DFT results

Within HSE06, RuAl12 (Im-3, no. 204) is found to have an electronic density of states near the Fermi level (within about 0.4 eV) of 0.228 states/eV per atom. Within vdW-DF, a Ta-on-Ca substitution in C15 CaRh2 (1/8 substitution) is found to have an electronic density of states near the Fermi level (within about 0.4 eV) of 0.849 states/eV per atom. Ba4BiSe2 (I41/amd, no. 141) was studied in r²SCAN+SOC, where its electronic density of states near the Fermi level (within about 0.4 eV) equals 0.649 states/eV per atom. A N-on-C substitution (site 2 of 2) in W4C3 (I4/mmm, no. 139) (1/15 substitution) was studied in HSE06, where its electronic density of states near the Fermi level (within about 0.4 eV) equals 0.298 states/eV per atom. Within r²SCAN+rVV10, UNi4Al (F-43m) is found to have an electronic density of states near the Fermi level (within about 0.4 eV) of 1.478 states/eV per atom. Within TM, a neutral Hf antisite on the Ni site in HfZrNi4 (F-43m, no. 216) (24 atoms per supercell) is found to have an electronic density of states near the Fermi level (within about 0.4 eV) of 0.886 states/eV per atom. Zr2ZnGa (Fmmm, no. 69) was studied in r2SCAN, where its electronic density of states near the Fermi level (within about 0.4 eV) equals 0.626 states/eV per atom. A neutral Ta vacancy (17-fold site) in Ta5Si3N (P63/mcm, no. 193) (36 atoms per supercell) was studied in HISS, where its electronic density of states near the Fermi level (within about 0.4 eV) equals 0.310 states/eV per atom. A neutral O interstitial in BaPdGa (P63/mmc) (24-atom cell) was studied in PBEsol, where its electronic density of states near the Fermi level (within about 0.4 eV) equals 0.666 states/eV per atom. Within r²SCAN+D3(BJ)-ATM+SOC, LaPd5Al2 (I4/mmm, no. 139) is found to have an electronic density of states near the Fermi level (within about 0.4 eV) of 0.284 states/eV per atom. A neutral Si antisite on the Pd site (site 3 of 3) in Pd3NiSi4 (Pm, no. 6) (32 atoms per supercell) was studied in HSE06, where its electronic density of states near the Fermi level (within about 0.4 eV) equals 0.235 states/eV per atom. A neutral In vacancy (site 4 of 5) in MgLa3In12 (P4/mmm, no. 123) (32 atoms per supercell) was studied in r²SCAN+D3(BJ)-ATM, where its electronic density of states near the Fermi level (within about 0.4 eV) equals 0.447 states/eV per atom.